Calculations on a surface Cu atom (bonded to 9 Cu, and to 2 F of the adsorbate; 0.1 Å above the adsorbate-free surface's top heavy atom) beside reacted BrF3 (split into Br (on Cu) and 3 × F (on Cu)) on clean Cu(111) (adsorbed at an areal density of 1.14/nm²) with r2SCAN ΔSCF on r2SCAN+rVV10 geometries (remark: its lab check passed, but had no case like this; other products may be lower) yield a core-level Cu 2p3/2 binding energy (from the Fermi level, calibrated to one measured line) of 932.19 eV, a core-level Cu 2p3/2 binding-energy shift (relative to the substrate's own line) of -0.61 eV, an initial-state part of the Cu 2p3/2 shift (relative to the substrate's own line) of -0.79 eV and a final-state (screening) part of the Cu 2p3/2 shift (relative to the substrate's own line) of 0.18 eV.